DFT results

zinc-blende GaAs [No. 216], +3% equibiaxial strain in (001); GFN1-xTB (tight binding); strain-induced change in total energy 10.30 meV/atom; ⟨σ∥⟩ (tension positive) 2.199 GPa